Computed values

Task: estimate the r2SCAN ΔSCF result for the metal atom (of those within 4 Å) whose 1s level changes most at an O vacancy (charge +2) in amorphous InGaZnO4 (cooled at 3 K/ps) (remark: not checked against measurements; a learned potential made the glass; some sites aren't minima in HSE06; some sites include a lasting rearrangement of the glass).
Answer: scatter (1σ) of the core-level Ga 2p binding-energy shift (over 6 sites where that is Ga) 0.54 eV

Q: What does r2SCAN+rVV10 give for Y-substituted wurtzite Al0.75Sc0.25N (16.7% cation-site substitution) ((0001) film, biaxial strain ε = +1%, one quasi-random cation arrangement in an Al28Sc12Y8N48 cell)?
A: The effective coordination number of Al is 3.9, the mean bond length of Al is 1.923 Å, the effective coordination number of Y is 4.1, the mean bond length of Y is 2.229 Å, the effective coordination number of Sc is 4.0 and the mean bond length of Sc is 2.106 Å.

Task: estimate the r2SCAN+rVV10 result for a C atom (bonded to 2 H and 2 C; one of 2 alike) of intact adsorbed trimethyl(pyrrolidino)silane on clean (100) surface of TiN (adsorbed at a surface density of 0.86 × 10¹⁴ per cm²).
Answer: bond length C-H 1.09 Å, shortest bond length C-C 1.52 Å, longest bond length C-C 1.53 Å and height above the adsorbate-free surface's top heavy atom 3.4 Å

Task: estimate the ωB97M(2)//PBE0-D3(BJ) result for the gas-phase reaction Ta(NMe2)5 → Ta(NMe2)4 + NMe2 (remark: not checked against measurements).
Answer: bond dissociation enthalpy at 298 K 298.1 kJ/mol

Q: What does scalar-relativistic CCSD(T) give for the isolated neutral Xe–Ir diatomic system (zero of energy at infinitely separated atoms, lowest electronic state obtained) (remark: not checked against measurements)?
A: The interaction energy (0.45 Å apart) is 6135.4 eV, the interaction energy (0.5 Å apart) is 4429.1 eV, the interaction energy (0.6 Å apart) is 2476.7 eV, the interaction energy (0.7 Å apart) is 1434.7 eV, the interaction energy (0.8 Å apart) is 858.2 eV and the interaction energy (0.9 Å apart) is 534.4 eV.

Task: estimate the RPBE on rescaled r2SCAN geometries result for a free-standing 0.42 nm diameter [111] nanowire of Mo3Al [Pm-3n] (8 atoms per repeat, as Al2Mo6) (remark: partly reconstructed from the ideal cut; functionals differ widely on its moments; its moments gain little, and may vanish with more k-points).
Answer: density of states at the Fermi level 0.482 states/(eV atom)

Task: estimate the r2SCAN+rVV10 result for a shorted capacitor of tetragonal (P4mm) BaTiO3 (001) between Ni-ended NiAl(001) electrodes (17 cation planes thick, ending in BaO, CsCl-type NiAl strained to fit the film, abrupt single-domain model) (remark: not checked against measurements).
Answer: out-of-plane polarization in the film's middle as a share of the bulk's 93 %

Task: estimate the ωB97M-V/SMD//B3LYP-D4 with 12 explicit outer waters result for aqueous [Co(C4H4O4)(H2O)5] (octahedral, quartet, ligand bound by 1 carboxyl O; ligand, in any protonation state: succinate).
Answer: total intrinsic atomic orbital charge on the outer waters -0.04 e

Task: estimate the PBEsol ΔSCF on r2SCAN+rVV10 geometries result for a C atom (bonded to 3 H and O; one of 4 alike) of intact adsorbed Hf(OMe)4 on amorphous SiO2 surface at a coverage of 4.1 OH per nm² (adsorbed at a surface density of 0.69 × 10¹⁴ per cm²) (remark: not checked against measurements; one small patch, and a learned potential made the glass; the surface is metastable, as it has a lower form).
Answer: core-level C 1s binding-energy shift (relative to C bonded to 3 H and O in gaseous Hf(OMe)4) -0.34 eV

Q: What does RPBE + Boltzmann transport give for Li2AuIn [F-43m, cubic] (remark: the same calculation in r2SCAN missed its lab check; the phonons aren't converged)?
A: The phonon-limited resistivity at 295 K is 12.3 μΩ cm, the phonon-limited resistivity at 373 K is 15.8 μΩ cm and the phonon-limited resistivity at 673 K is 28.8 μΩ cm.

Q: What does r2SCAN ΔSCF on r2SCAN+rVV10 geometries give for a surface Hf atom (bonded to 6 O and H; 1.6 Å below the adsorbate-free surface's top heavy atom; one of 2 alike) beside intact adsorbed SiH3(NiPr2) on hydroxylated m-HfO2(-111) slab with 2.3 singly coordinated and 2.3 bridge-bonded OH groups per nm² of surface (adsorbed at a surface density of 0.76 × 10¹⁴ per cm²) (remark: its lab check passed, but had no case like this; less sure for a transition metal in a compound)?
A: The core-level Hf 4f7/2 binding-energy shift (relative to the substrate's own line) is 0.05 eV, the initial-state part of the Hf 4f7/2 shift (relative to the substrate's own line) is 0.04 eV and the final-state (screening) part of the Hf 4f7/2 shift (relative to the substrate's own line) is 0.01 eV.

Q: What does HSE06 give for Fe_Pt in free-standing monolayer 1T-PtSe2 (remark: a hybrid suits the metal reservoir poorly; a lower bound, as the guest's own compounds aren't counted; not checked against measurements)?
A: The formation energy when neutral (Pt-rich, with Fe from bcc Fe) is 0.98 eV and the formation energy when neutral (Se-rich, with Fe from bcc Fe) is -0.57 eV.

Q: What does transition-state theory on r2SCAN+rVV10 (no better than guessing on published processes) give for the initial uptake of MoCl5 after the inhibitor dichlorodimethylsilane (100 Pa; a full layer wherever it stays) on clean W(110) surface versus an a-SiO2 surface with 4.1 OH groups per nm² (p_precursor = 10 Pa) (remark: this method missed its lab check on sticking probabilities; first steps on ideal surfaces, not a film's selectivity; one patch of a glass that a learned potential made; the slab has a lower form; this approach missed its lab check on selectivity; uptake on SiO2 may be too low; uptake on W(110) may be too high)?
A: The log10 of the uptake rate on W(110) over that on SiO2 (250 °C) is 1.0 and the log10 of the uptake rate on W(110) over that on SiO2 (400 °C) is 1.8.

Q: What does r2SCAN+rVV10//rev-vdW-DF2 give for CCHCCHCHO_ads on ruthenium (0001) (remark: the same calculation in rev-vdW-DF2 missed its lab check)?
A: The formation energy (against CH4(g), H2O(g) and H2(g)) is 5.05 eV.

Q: What does r2SCAN give for an O atom (of a hydroxyl; neighbours Zn at 1.97 Å (which has 4 O), In at 2.13 Å (6 O); H at 0.986 Å; 0.99 Å from the defect) at interstitial H (charge +1; as a hydroxyl; nearest metals Zn at 2.6 Å, In at 2.6 Å, In at 2.8 Å, Zn at 2.8 Å and Ga at 3.0 Å) in amorphous In-Ga-Zn oxide (In:Ga:Zn = 1:1:2) (remark: such values missed their lab check; a learned potential made the glass)?
A: The quadrupole coupling C_Q of ¹⁷O is 6.58 MHz and the field-gradient asymmetry η is 0.58.

Q: What does r2SCAN+rVV10 give for atomic O on Cl/Ge(111) with a single Cl bonded to each top Ge atom (adsorbate surface density 0.80 × 10¹⁸ m⁻²) (remark: a bond of the surface opens)?
A: The shortest bond from adsorbate O to surface Ge is 1.74 Å.

Task: estimate the ωB97M-V//ωB97X-D3(BJ) result for gaseous Hf(SiMe3)Cl3 (name: trichloro(trimethylsilyl)hafnium).
Answer: Si 3p share of the orbital emptied by vertical ionization 37 %, Hf 5d share of the orbital emptied by vertical ionization 25 %, C 2p share of the orbital emptied by vertical ionization 11 %, Hf 6s share of the orbital emptied by vertical ionization 9 %, H 1s share of the orbital emptied by vertical ionization 7 % and share of the orbital emptied by vertical ionization that lies outside the free atoms' occupied shells 6 %

Task: estimate the optB88-vdW//rev-vdW-DF2 result for the reaction SiCl2OC(CH3)(CHC(CH3)(O))* → SiClOC(CH3)(CHC(CH3)(O))* + Cl* on Co/Si-terminated CoSi(100) (remark: not checked against measurements).
Answer: reaction energy (each species adsorbed separately) 0.38 eV

Q: What does r2SCAN ΔSCF on r2SCAN+rVV10 geometries give for a C atom (bonded to 3 H and Si; C-Si 1.91 Å) of intact adsorbed SiMe3(NHSiMe3) on (111) surface of iridium with 25% of its fcc hollows occupied by oxygen in a 2×2 superstructure (adsorbed at a surface density of 0.98 × 10¹⁴ per cm²) (remark: its lab check passed, but had no case like this)?
A: The core-level C 1s binding energy (from the Fermi level, calibrated to one measured line) is 282.97 eV.

Q: What does HSE06 (relaxed in HSE06) give for O interstitial in amorphous In-Ga-Zn-O (In:Ga:Zn = 4:1:1) (at a site where it rests at charge 0 as a peroxide ion, with O bonded to Ga at 1.94 Å, Zn at 2.11 Å, In at 2.47 Å, and O bonded to In at 2.25 Å, In at 2.29 Å) (remark: a learned potential made the glass; not checked against measurements, and a related check on crystals missed; one site in one model)?
A: The effective correlation energy U is 0.17 eV.

Q: What does r2SCAN give for an In atom (with a share of the trapped electrons; neighbours O at 2.08, 2.13, 2.20 and 2.24 Å; nearest metal Zn at 2.85 Å; 2.09 Å from the defect) at an O vacancy (charge 0; the missing O was bonded to 3 In; nearest metals In at 2.0 Å, In at 2.1 Å, In at 2.3 Å, In at 2.9 Å and Zn at 3.2 Å) in In-Ga-Zn oxide (amorphous, 10:1:1 metal atomic ratio) (remark: a learned potential made the glass; it may ionize in a larger cell)?
A: The gain of s electrons in the atom's sphere (relative to the same atom without the defect) is 0.07.

Q: What does ωB97M-V//ωB97X-D3(BJ) give for gaseous BCl2(NEtMe) (name: dichloro(ethylmethylamino)borane) (remark: the ion is at best metastable)?
A: The B 2p share of the extra electron's orbital in the relaxed anion is 38 %, the B 2s share of the extra electron's orbital in the relaxed anion is 17 %, the Cl 3p share of the extra electron's orbital in the relaxed anion is 14 %, the N 2p share of the extra electron's orbital in the relaxed anion is 11 %, the share of the extra electron's orbital in the relaxed anion that lies outside the free atoms' occupied shells is 16 % and the root-mean-square radius of the extra electron's orbital in the relaxed anion is 2.1 Å.

Q: What does binary-encounter-Bethe (BEB) theory on Hartree-Fock orbitals with an ωB97M-V threshold give for gaseous Cu(OH)(Me-amd) (name: (N,N'-dimethylacetamidinato)(hydroxo)copper) (remark: not checked against measurements; Hartree-Fock's electronic state may differ from DFT's)?
A: The total electron-impact ionization cross section at 8 eV is 0.0527 Å², the total electron-impact ionization cross section at 10 eV is 0.440 Å², the total electron-impact ionization cross section at 12 eV is 0.853 Å², the total electron-impact ionization cross section at 15 eV is 2.14 Å², the total electron-impact ionization cross section at 20 eV is 5.40 Å² and the total electron-impact ionization cross section at 30 eV is 10.8 Å².

Q: What does RPBE give for a (21-34) twin boundary in MoP with the WC structure (remark: not checked against measurements)?
A: The work of separation is 2.30 J/m².